First-principles data

With r2SCAN ΔSCF on r2SCAN+rVV10 geometries, we obtain for a surface Al atom (bonded to 3 N, and to O of the adsorbate; level with the adsorbate-free surface's top heavy atom; Al-N 1.87 to 1.90 Å, Al-adsorbate O 1.88 Å; one of 3 alike) beside intact adsorbed W(CO)6 on bare AlN(10-10) (coverage 1.08 per nm²) (remark: its lab check passed, but had no case like this; its calibration, in a metal, may not carry over; at best metastable, as a reacted form is lower; a bond of the surface opens) a core-level Al 2p3/2 binding energy (from the vacuum level of the adsorbate-free surface, calibrated to one measured line) of 78.86 eV.
Calculations on a surface Al atom (bonded to 3 O, and to Cl of the adsorbate; 0.2 Å below the adsorbate-free surface's top heavy atom) beside intact adsorbed BCl3 on bare, unpassivated amorphous Al₂O₃ (at a coverage of 0.90/nm²) with r2SCAN ΔSCF on r2SCAN+rVV10 geometries (remark: its lab check passed, but had no case like this; one small patch, and a learned potential made the glass; its calibration, in a metal, may not carry over; at best metastable, as a reacted form is lower; a bond of the surface opens) yield a core-level Al 2p3/2 binding energy (from the vacuum level of the adsorbate-free surface, calibrated to one measured line) of 79.47 eV.